Relaxed structures from a DFT study of interstitial F at the Ga core of the perfect 60° dislocation in GaAs (F-43m)

They can include metastable forms and reference structures, such as a clean host or a free molecule. Learned potentials proposed many of the starting structures, and made any amorphous part.

The defect in the dipole's cell (As288FGa288, charge -2, net moment 0.8 μB), relaxed in r2SCAN:
577
Lattice="18.9511 -19.7375 -0.8986 22.6495 19.7375 0.508 0 0 16.0337" pbc="T T T"
As 24.77 -0.43 -0.189
Ga 26.976 0.511 -0.205
As 23.007 -3.708 0.013
Ga 18.332 -2.879 0
Ga 25.312 -2.863 0.014
Ga 23.176 -6.17 0.14
As 16.096 -3.755 0.086
As 20.649 -16.858 0.202
Ga 23.027 -16.024 0.201
As 23.191 -13.557 0.231
As 25.607 -10.272 0.228
Ga 20.924 -9.453 0.219
As 20.869 -6.993 0.161
As 27.957 -6.913 0.203
Ga 16.264 -6.195 0.221
As 30.329 -3.418 0.176
Ga 16.119 -16.039 0.257
As 16.274 -13.583 0.32
Ga 25.555 -12.762 0.25
Ga 18.577 -12.742 0.26
As 18.62 -10.286 0.262
Ga 27.953 -9.429 0.27
Ga 30.298 -5.967 0.273
Ga 14.065 -9.485 0.382
As 14.009 -7.062 0.387
Ga 11.645 -3.021 0.413
As 11.14 -0.647 0.383
As 11.782 -10.294 0.508
Ga 32.875 -2.724 0.479
Ga 9.473 -6.371 0.619
As 40.44 -0.436 0.65
As 7.162 -7.053 0.725
As 9.471 -3.988 0.742
As 33.496 -0.301 0.654
Ga 35.906 0.442 0.655
As 36.46 2.867 0.823
Ga 5.173 -2.856 0.874
Ga 1.206 0.443 1.04
Ga 32.136 3.958 0.996
Ga 34.439 7.035 0.954
As 5.718 -0.441 1.067
Ga 8.139 0.333 1.064
As 8.825 2.745 1.135
As 32.128 6.351 1.058
As 29.891 3.132 1.187
Ga 29.814 10.275 1.165
Ga 11.36 3.455 1.274
As 11.317 6.007 1.253
Ga 13.651 6.932 1.334
Ga 27.556 7.086 1.267
As 13.657 9.453 1.277
As 27.518 9.505 1.273
As 16.063 12.767 1.346
Ga 25.331 13.59 1.343
Ga 25.437 3.753 1.44
As 18.405 6.152 1.417
As 25.306 6.198 1.373
Ga 20.711 6.982 1.415
As 20.67 9.443 1.381
Ga 16.001 10.279 1.35
Ga 22.974 10.281 1.358
As 23.029 12.737 1.38
Ga 18.423 13.561 1.393
As 18.626 16.024 1.448
As 25.507 16.041 1.417
As 14.444 -0.543 1.55
As 16.253 2.836 1.475
As 23.203 2.865 1.529
Ga 18.555 3.686 1.506
Ga 20.998 16.866 1.46
Ga 16.672 0.388 1.677
As 21.339 -0.441 1.77
As 28.258 -0.347 1.806
Ga 23.589 0.422 1.767
As 19.514 -3.717 2.026
Ga 21.789 -2.88 1.989
Ga 30.264 0.904 2.04
As 26.6 -3.649 2.06
Ga 14.93 -2.928 2.072
Ga 28.948 -2.757 2.122
As 17.202 -16.882 2.248
Ga 19.537 -16.023 2.214
Ga 22.039 -12.733 2.236
As 22.092 -10.267 2.225
Ga 24.423 -9.449 2.222
As 17.417 -7.015 2.226
As 24.387 -6.974 2.159
Ga 19.695 -6.171 2.158
Ga 26.715 -6.127 2.183
As 19.71 -13.564 2.256
Ga 15.176 -12.734 2.339
As 29.12 -10.311 2.293
Ga 17.48 -9.462 2.272
As 31.475 -6.877 2.306
As 15.196 -10.299 2.371
Ga 12.868 -6.268 2.41
Ga 33.855 -6.112 2.446
As 12.749 -3.855 2.397
Ga 10.636 -9.526 2.537
As 34.021 -3.631 2.487
As 10.612 -7.127 2.596
Ga 36.454 -2.859 2.558
As 36.978 -0.428 2.649
Ga 39.359 0.42 2.658
Ga 32.577 0.717 2.721
Ga 6.074 -6.208 2.754
Ga 8.462 -3.094 2.789
As 6.16 -3.776 2.853
Ga 35.457 3.78 2.85
As 35.536 6.206 2.938
As 2.29 -0.415 3.032
As 33.167 3.077 2.973
As 9.05 -0.727 3.092
Ga 4.661 0.438 3.068
As 5.21 2.866 3.1
Ga 7.656 3.623 3.135
Ga 30.994 7.107 3.09
As 30.963 9.511 3.147
Ga 28.766 3.904 3.217
As 7.763 6.115 3.16
Ga 10.141 6.898 3.236
As 12.671 2.708 3.316
As 28.713 6.315 3.251
Ga 12.488 10.333 3.261
Ga 26.392 10.31 3.293
As 26.424 12.746 3.333
Ga 13.147 0.239 3.433
As 26.595 2.921 3.447
Ga 14.988 3.64 3.436
As 14.878 6.126 3.363
As 21.879 6.162 3.427
Ga 17.206 6.967 3.406
Ga 24.158 7.011 3.38
As 17.18 9.444 3.362
As 24.11 9.46 3.358
Ga 19.509 10.264 3.384
As 19.574 12.728 3.393
Ga 21.902 13.564 3.393
Ga 24.438 16.892 3.435
As 19.762 2.859 3.538
Ga 22.037 3.705 3.516
As 22.105 16.021 3.451
As 17.887 -0.446 3.732
Ga 20.144 0.412 3.732
As 24.821 -0.426 3.799
Ga 27.048 0.506 3.763
As 23.013 -3.704 4.021
Ga 18.331 -2.879 4.009
Ga 25.321 -2.864 4.026
Ga 23.18 -6.167 4.148
As 16.096 -3.755 4.095
As 20.654 -16.857 4.207
Ga 23.03 -16.023 4.208
As 23.192 -13.557 4.239
As 25.608 -10.272 4.236
Ga 20.926 -9.451 4.227
As 20.873 -6.99 4.169
As 27.958 -6.914 4.212
Ga 16.264 -6.196 4.23
As 30.34 -3.429 4.191
Ga 16.122 -16.037 4.267
As 16.276 -13.581 4.329
Ga 25.556 -12.762 4.258
Ga 18.579 -12.741 4.269
As 18.622 -10.285 4.271
Ga 27.954 -9.431 4.279
Ga 30.302 -5.978 4.283
Ga 14.065 -9.485 4.391
As 14.009 -7.062 4.396
Ga 11.644 -3.021 4.422
As 11.138 -0.647 4.392
As 11.782 -10.295 4.518
Ga 32.884 -2.735 4.489
Ga 9.473 -6.372 4.628
As 40.463 -0.439 4.638
As 7.16 -7.052 4.734
As 33.522 -0.313 4.688
Ga 35.932 0.444 4.67
As 9.47 -3.989 4.751
As 36.462 2.87 4.837
Ga 5.171 -2.855 4.883
Ga 1.22 0.444 5.038
Ga 32.136 3.954 5.018
Ga 34.439 7.035 4.966
As 5.714 -0.44 5.077
Ga 8.136 0.333 5.074
As 8.824 2.744 5.144
As 32.128 6.348 5.071
As 29.899 3.107 5.208
Ga 29.812 10.276 5.175
Ga 11.358 3.454 5.283
As 11.316 6.006 5.262
Ga 13.65 6.931 5.344
Ga 27.562 7.071 5.274
As 13.657 9.451 5.286
As 27.52 9.494 5.279
As 18.403 6.153 5.426
As 25.311 6.187 5.378
Ga 20.709 6.983 5.426
As 20.668 9.445 5.391
Ga 16.003 10.272 5.357
Ga 22.972 10.283 5.369
As 23.027 12.74 5.391
As 16.068 12.757 5.351
Ga 18.427 13.557 5.399
Ga 25.329 13.593 5.352
As 18.635 16.019 5.448
As 25.505 16.044 5.426
As 16.251 2.837 5.485
As 23.213 2.862 5.533
Ga 18.553 3.688 5.516
Ga 25.453 3.74 5.451
Ga 21.007 16.864 5.465
As 14.44 -0.543 5.56
Ga 16.668 0.389 5.688
As 21.359 -0.439 5.769
As 28.28 -0.351 5.808
Ga 23.617 0.42 5.76
As 19.516 -3.715 6.034
Ga 21.792 -2.88 5.997
As 26.607 -3.649 6.071
Ga 14.929 -2.928 6.081
Ga 28.959 -2.761 6.136
Ga 30.294 0.886 6.097
Ga 19.545 -16.02 6.22
Ga 22.043 -12.731 6.244
As 22.094 -10.266 6.233
Ga 24.425 -9.448 6.231
As 17.418 -7.014 6.234
As 24.39 -6.973 6.168
Ga 19.696 -6.17 6.166
Ga 26.718 -6.127 6.194
As 17.214 -16.879 6.253
As 19.714 -13.562 6.264
Ga 15.178 -12.733 6.349
As 29.12 -10.312 6.302
Ga 17.481 -9.461 6.281
As 31.478 -6.881 6.317
As 15.197 -10.298 6.38
Ga 12.867 -6.269 6.418
Ga 33.86 -6.126 6.449
As 12.748 -3.856 6.405
Ga 10.635 -9.527 6.546
As 34.04 -3.651 6.483
As 10.611 -7.127 6.604
Ga 36.473 -2.866 6.561
As 37.054 -0.442 6.627
Ga 39.407 0.421 6.649
Ga 6.073 -6.208 6.763
Ga 8.461 -3.094 6.798
Ga 32.622 0.715 6.755
As 6.159 -3.776 6.862
Ga 35.457 3.782 6.866
As 35.538 6.207 6.949
As 2.282 -0.412 7.044
As 33.167 3.083 6.997
As 9.049 -0.727 7.101
Ga 4.655 0.438 7.079
As 5.208 2.865 7.109
Ga 7.654 3.622 7.144
Ga 30.991 7.107 7.102
As 7.762 6.114 7.168
Ga 10.141 6.897 7.245
As 30.962 9.511 7.156
As 12.67 2.708 7.325
Ga 28.785 3.884 7.264
As 28.715 6.3 7.259
Ga 12.488 10.33 7.271
Ga 26.391 10.309 7.295
As 26.424 12.745 7.339
Ga 13.145 0.239 7.443
Ga 14.987 3.641 7.446
As 14.877 6.126 7.373
As 21.881 6.159 7.434
Ga 17.205 6.969 7.416
Ga 24.162 7.004 7.387
As 17.179 9.445 7.373
As 24.111 9.456 7.364
Ga 19.507 10.266 7.394
As 19.572 12.731 7.404
Ga 21.9 13.567 7.403
Ga 24.435 16.894 7.446
As 19.766 2.859 7.543
As 26.604 2.908 7.456
Ga 22.043 3.702 7.522
As 22.103 16.025 7.463
As 17.894 -0.444 7.736
Ga 20.156 0.411 7.733
As 24.82 -0.431 7.8
Ga 27.051 0.486 7.768
As 23.013 -3.707 8.028
Ga 18.332 -2.879 8.017
Ga 25.321 -2.868 8.035
As 16.096 -3.755 8.102
As 20.652 -16.857 8.218
Ga 23.029 -16.024 8.218
As 23.192 -13.557 8.248
As 25.609 -10.271 8.245
Ga 20.927 -9.451 8.236
As 20.872 -6.991 8.177
As 27.961 -6.912 8.222
Ga 16.264 -6.196 8.238
Ga 23.18 -6.169 8.156
As 30.352 -3.421 8.203
Ga 16.133 -16.034 8.273
As 16.282 -13.579 8.336
Ga 25.556 -12.762 8.267
Ga 18.583 -12.739 8.276
As 18.624 -10.284 8.279
Ga 27.955 -9.429 8.287
Ga 30.307 -5.971 8.293
Ga 14.063 -9.486 8.4
As 14.009 -7.063 8.404
Ga 11.644 -3.021 8.43
As 11.137 -0.647 8.402
As 11.78 -10.298 8.526
Ga 32.922 -2.755 8.486
Ga 9.472 -6.372 8.636
As 33.697 -0.372 8.611
Ga 36.042 0.434 8.645
As 7.16 -7.052 8.742
As 40.452 -0.434 8.663
As 9.47 -3.989 8.759
As 36.481 2.872 8.841
Ga 5.17 -2.855 8.892
Ga 32.092 3.947 9.036
Ga 34.433 7.03 8.976
As 5.712 -0.44 9.086
Ga 8.134 0.333 9.083
Ga 1.212 0.444 9.056
As 32.12 6.342 9.081
As 8.823 2.744 9.153
Ga 29.811 10.276 9.184
As 29.879 3.048 9.254
Ga 11.358 3.455 9.292
As 11.316 6.007 9.271
Ga 27.56 7.077 9.275
As 13.657 9.453 9.297
As 27.518 9.498 9.282
As 18.405 6.153 9.434
As 25.314 6.18 9.384
Ga 13.65 6.932 9.354
Ga 20.711 6.982 9.432
As 20.669 9.444 9.399
Ga 16.002 10.276 9.369
Ga 22.973 10.282 9.375
As 23.027 12.739 9.398
As 16.065 12.762 9.366
Ga 18.424 13.56 9.411
Ga 25.33 13.592 9.359
As 25.504 16.044 9.435
As 16.253 2.837 9.492
As 23.213 2.859 9.539
Ga 18.555 3.687 9.522
Ga 25.458 3.729 9.46
As 18.633 16.022 9.466
Ga 21.003 16.869 9.477
As 14.444 -0.542 9.566
Ga 16.673 0.389 9.693
As 21.359 -0.439 9.774
As 28.266 -0.358 9.797
Ga 23.619 0.417 9.766
As 19.515 -3.716 10.041
Ga 21.792 -2.88 10.004
As 26.598 -3.66 10.08
Ga 14.93 -2.928 10.089
Ga 28.938 -2.75 10.132
Ga 30.395 0.725 10.054
Ga 19.541 -16.023 10.232
As 22.092 -10.269 10.242
Ga 24.422 -9.452 10.239
As 17.418 -7.014 10.242
As 24.385 -6.978 10.176
Ga 19.696 -6.17 10.174
Ga 26.712 -6.132 10.203
As 17.209 -16.881 10.266
As 19.712 -13.564 10.274
Ga 22.041 -12.734 10.253
As 29.12 -10.31 10.311
Ga 17.481 -9.46 10.289
As 31.474 -6.871 10.332
Ga 15.181 -12.732 10.356
As 15.198 -10.297 10.388
Ga 12.868 -6.268 10.426
As 12.749 -3.855 10.413
Ga 33.855 -6.115 10.466
As 34.031 -3.637 10.515
Ga 10.635 -9.526 10.554
As 10.612 -7.127 10.612
Ga 36.464 -2.858 10.576
Ga 32.741 0.68 10.578
As 37.021 -0.434 10.679
Ga 39.383 0.419 10.681
Ga 6.073 -6.208 10.771
Ga 8.461 -3.094 10.806
As 6.159 -3.776 10.87
Ga 35.457 3.782 10.869
As 33.176 3.063 10.979
As 35.543 6.207 10.954
As 9.049 -0.727 11.109
As 2.28 -0.413 11.057
Ga 4.654 0.439 11.089
As 5.208 2.865 11.118
Ga 30.985 7.106 11.109
Ga 7.654 3.623 11.153
Ga 28.765 3.908 11.241
As 7.762 6.115 11.177
As 30.962 9.511 11.164
As 12.672 2.708 11.333
As 28.704 6.318 11.264
Ga 10.141 6.899 11.254
Ga 12.487 10.337 11.281
Ga 26.392 10.308 11.303
As 26.424 12.745 11.347
Ga 13.147 0.239 11.45
As 14.878 6.126 11.381
As 21.882 6.159 11.441
Ga 17.206 6.969 11.424
Ga 24.163 7.004 11.39
As 17.18 9.446 11.383
As 24.112 9.455 11.371
Ga 19.508 10.266 11.403
As 19.572 12.731 11.414
Ga 21.9 13.567 11.412
As 26.602 2.898 11.469
Ga 14.988 3.64 11.453
Ga 22.042 3.701 11.527
As 22.101 16.025 11.473
Ga 24.434 16.893 11.455
As 19.766 2.858 11.551
As 17.895 -0.445 11.744
Ga 20.156 0.41 11.739
As 24.82 -0.426 11.807
Ga 27.066 0.468 11.785
As 23.008 -3.708 12.036
Ga 18.332 -2.879 12.025
Ga 25.314 -2.864 12.04
F 30.359 0.136 12.045
As 16.097 -3.754 12.11
As 20.651 -16.858 12.228
Ga 23.028 -16.024 12.227
Ga 20.925 -9.453 12.244
As 20.87 -6.993 12.186
As 27.958 -6.911 12.231
Ga 16.264 -6.195 12.247
Ga 23.177 -6.17 12.164
As 30.33 -3.402 12.211
Ga 16.119 -16.04 12.283
As 16.276 -13.584 12.345
As 23.192 -13.557 12.257
Ga 25.556 -12.762 12.276
Ga 18.578 -12.742 12.285
As 18.621 -10.286 12.288
As 25.608 -10.271 12.253
Ga 27.954 -9.427 12.296
Ga 30.296 -5.949 12.303
Ga 14.065 -9.485 12.407
As 14.009 -7.062 12.412
Ga 11.645 -3.02 12.438
As 11.138 -0.646 12.409
As 11.782 -10.295 12.533
Ga 32.889 -2.696 12.498
Ga 9.473 -6.371 12.644
As 40.448 -0.436 12.681
As 33.542 -0.289 12.663
Ga 35.927 0.43 12.685
As 7.161 -7.051 12.75
As 9.471 -3.989 12.767
As 36.464 2.861 12.849
Ga 5.17 -2.855 12.9
Ga 32.121 3.938 13.031
Ga 34.437 7.034 12.98
As 5.712 -0.44 13.095
Ga 8.135 0.333 13.091
Ga 1.21 0.443 13.068
As 32.13 6.337 13.079
As 8.824 2.744 13.161
As 29.867 3.155 13.246
Ga 29.812 10.277 13.191
Ga 11.359 3.455 13.3
As 11.317 6.007 13.279
Ga 27.557 7.081 13.285
As 13.657 9.454 13.304
As 27.517 9.501 13.294
As 18.405 6.153 13.442
As 25.311 6.185 13.392
Ga 13.651 6.933 13.361
Ga 20.712 6.982 13.439
As 20.67 9.444 13.407
Ga 16.002 10.278 13.378
Ga 22.974 10.282 13.382
As 23.028 12.739 13.406
As 16.065 12.764 13.377
Ga 18.424 13.562 13.42
Ga 25.33 13.591 13.368
As 25.505 16.042 13.443
As 16.253 2.837 13.5
As 23.207 2.86 13.549
Ga 18.556 3.686 13.53
Ga 25.447 3.735 13.455
As 18.628 16.024 13.478
Ga 21 16.867 13.488
As 14.445 -0.542 13.574
Ga 16.673 0.388 13.701
As 21.356 -0.44 13.784
Ga 23.615 0.418 13.771
Ga 30.24 0.824 13.839
As 28.157 -0.34 13.918
Ga 21.789 -2.881 14.012
As 19.514 -3.717 14.051
As 26.593 -3.655 14.086
Ga 14.93 -2.928 14.097
Ga 28.925 -2.721 14.143
Ga 19.537 -16.024 14.24
Ga 24.421 -9.451 14.247
As 24.383 -6.978 14.185
Ga 19.694 -6.172 14.183
Ga 26.709 -6.128 14.209
As 17.203 -16.883 14.274
As 19.71 -13.565 14.282
Ga 22.039 -12.734 14.262
As 22.091 -10.269 14.25
As 29.12 -10.31 14.319
Ga 17.479 -9.462 14.297
As 17.417 -7.016 14.251
As 31.473 -6.871 14.332
Ga 15.174 -12.737 14.364
As 15.195 -10.3 14.396
Ga 12.868 -6.268 14.434
As 12.749 -3.855 14.421
Ga 33.852 -6.104 14.472
As 34.015 -3.623 14.512
Ga 10.636 -9.526 14.561
As 10.612 -7.127 14.621
Ga 36.45 -2.857 14.586
As 36.99 -0.43 14.684
Ga 39.362 0.419 14.69
Ga 32.499 0.7 14.708
Ga 6.074 -6.208 14.779
Ga 8.463 -3.093 14.814
As 6.161 -3.776 14.878
Ga 35.444 3.772 14.872
As 33.161 3.051 14.997
As 35.534 6.2 14.961
As 9.052 -0.727 15.116
As 2.281 -0.414 15.066
Ga 4.656 0.438 15.098
As 5.209 2.865 15.127
Ga 30.99 7.102 15.109
Ga 7.655 3.623 15.161
Ga 28.748 3.924 15.243
As 7.762 6.115 15.186
As 30.963 9.508 15.17
As 12.673 2.708 15.341
As 28.702 6.329 15.282
Ga 10.141 6.899 15.262
Ga 12.487 10.337 15.287
Ga 26.392 10.309 15.314
As 14.879 6.126 15.388
As 21.881 6.159 15.45
Ga 17.206 6.969 15.432
Ga 24.161 7.006 15.398
As 17.18 9.446 15.39
As 24.112 9.457 15.38
Ga 19.509 10.265 15.41
As 19.573 12.73 15.422
As 26.425 12.745 15.356
Ga 21.901 13.566 15.42
Ga 13.148 0.239 15.458
As 26.581 2.929 15.484
Ga 14.989 3.64 15.461
Ga 22.039 3.702 15.537
As 22.102 16.023 15.481
Ga 24.435 16.892 15.463
As 19.764 2.858 15.56
Ga 20.154 0.411 15.749
As 17.894 -0.445 15.753
